First-principles data

r2SCAN run on fcc Ir Σ11 (113)[11̄0] symmetric tilt grain boundary containing Hf solute, Ir substitutional site, 2.3 Å off the boundary plane, 1 solute/0.86 nm² (remark: this method missed its lab check) finished: energy change on moving the solute from a substitutional site in bulk Ir to the segregation site = -0.04 eV
PBE0-D3(BJ)//ωB97X-D3(BJ) run on the gas-phase ligand exchange SiF4 + SiH2Cl2 → SiHF3 + SiHCl2F (remark: not checked against measurements) finished: activation enthalpy at 298 K relative to the separated reactants on the singlet surface = 162.1 kJ/mol
LDA run on Hf₀.₅Zr₀.₅O₂, polar orthorhombic phase (Pca21), biaxially strained (+3%) (011) film, single Hf₁₆Zr₁₆O₆₄ SQS, coherent polarization reversal by exchange of the polar and nonpolar spacer layers (remark: not checked against measurements; the band's highest image may be no saddle) finished: ferroelectric switching barrier = 51.1 meV per formula unit
HSE06 run on bixbyite diindium trioxide, nitrogen on the oxygen site (N_O), charge +2, spin 1/2, about C1 symmetry, nucleus: O with 4 In at 2.09 to 2.29 Å, 3.23 Å from the atom with the most spin finished: net p-electron spin within the atom's projector augmented-wave sphere = 0.023 electrons